DFT results

AgAlP2Se6 monolayer isostructural with monolayer CuInP2S6, without the polar distortion, at its own equilibrium lattice / r²SCAN (remark: not checked against measurements; it has no polar well) / total-energy difference E_tot − E_tot(polar) -0.01 meV per 10-atom cell
CuInP2Se6 monolayer isostructural with monolayer CuInP2S6, at +1% biaxial strain, in a form with the mobile ion in the middle plane, moved towards the phosphorus, on the polar form's lattice / r²SCAN+rVV10 (remark: not checked against measurements) / total-energy difference E_tot − E_tot(polar) 136.56 meV per 10-atom cell
CuGaP2Se6 monolayer isostructural with monolayer CuInP2S6, antipolar form, alternate rows of cells reversed, at the polar phase's lattice / r²SCAN (remark: not checked against measurements) / total-energy difference E_tot − E_tot(polar) -47.7 meV per 10-atom cell